DFT results

Q: What does HISS give for LaRu(11-20) (P63/mmc, #194) (7.3 Å thick)?
A: The work function is 3.2 eV.

Task: estimate the TM result for In substituting for Zn in CaZnHf2N4 (Cmcm) (1 in 4).
Answer: theoretical widest gap near the Fermi level 0.765 eV and theoretical gap between filled and empty levels 0.000 eV